Computed values

Crystal & System & Theory & Remark & Result \\
\hline
P21/c HfO2 co-doped with 12.5% Al and 6.25% Ti on the cation sublattice, charge-compensated by vacancies on 3.12% of O sites & stress-free, one quasi-random Hf26Al4Ti2O62 cell & r2SCAN & not checked against measurements & mean optical permittivity 4.46 \\
a-In–Ga–Zn–O with cation ratio In:Ga:Zn = 1:3:2 & Ga atom (bonded to 4 O; 2.50 Å from the defect) at interstitial H (charge +1; as a hydroxyl; nearest metals Zn at 2.5 Å, In at 2.5 Å, Ga at 2.5 Å, Zn at 2.6 Å and In at 2.7 Å) & r2SCAN & such values missed their lab check; a learned potential made the glass & quadrupole coupling C_Q of ⁷¹Ga 15.1 MHz; field-gradient asymmetry η 0.65 \\